DFT results

Within HSE06 hybrid DFT, LiMoO2 in C2/m is found to have a computed band gap of 2.91 eV.

Within r2SCAN meta-GGA, LaIrPt in Imma (remark: metallic, and in good metals electrons carry most of the heat) is found to have an electronic thermal conductivity by Wiedemann Franz at 300 K of 17 W/(m K), a bulk over shear modulus of 2.61, a longitudinal sound speed of 4.17 km/s, a transverse sound speed of 2.10 km/s, a mean sound speed of 2.36 km/s, a Debye temperature of 261 K and a minimum lattice thermal conductivity of 0.65 W/(m K).

Within r2SCAN meta-GGA, Cu2MgSnSe4 in P-42m is found to have a permittivity at 633 nm (ε1) of 6.2 and a permittivity at 633 nm (ε2) of 3.7.

La3In2Ga4 in C2/m was studied in r2SCAN meta-GGA, where its elastic constant (C46) equals -0.8 GPa.